First-principles data

Q: What does r2SCAN+rVV10 give for GaAu3Ba2Sb4 [No. 115]?
A: The interband ε2 at 0.5 eV is 29, the interband ε2 at 0.75 eV is 17, the interband ε2 at 1 eV is 15, the interband ε2 at 1.25 eV is 14, the interband ε2 at 1.5 eV is 18 and the interband ε2 at 2 eV is 15.

Task: estimate the r²SCAN result for Pt3La4Si [No. 25] (remark: metallic, and in good metals electrons carry most of the heat).
Answer: K/μ 4.18, longitudinal wave speed cL 3.39 km s⁻¹, transverse elastic wave velocity vt 1.44 km s⁻¹, vm 1.63 km s⁻¹, Debye temperature θD 165 K and minimum lattice thermal conductivity κ_min 0.40 W/m·K